Computed values

Task: estimate the r²SCAN result for intermetallic HfMo2Al4 (I4/mmm).
Answer: bulk modulus 161 GPa

Q: What does r²SCAN give for trigonal rubidium hexafluorogermanate?
A: The bulk modulus is 30 GPa.

Q: What does r2SCAN+rVV10 give for La4AsTe7 (P-4m2)?
A: The bulk modulus is 61 GPa.

Q: What does r²SCAN give for TmCu2Ge2 (thulium copper germanide) (I4/mmm)?
A: The bulk modulus is 115 GPa.

Q: What does r²SCAN give for intermetallic SrCu11 (I41/amd)?
A: The bulk modulus is 114 GPa.

Task: estimate the r2SCAN+rVV10 result for ZnTl2GeTe4 (I-42m).
Answer: bulk modulus 29 GPa

Q: What does r²SCAN give for intermetallic Sc6Rh2In (Immm)?
A: The bulk modulus is 82 GPa.

Task: estimate the r²SCAN result for Ca3Mn2O7 (calcium manganese oxide) (Cmc21).
Answer: bulk modulus 168 GPa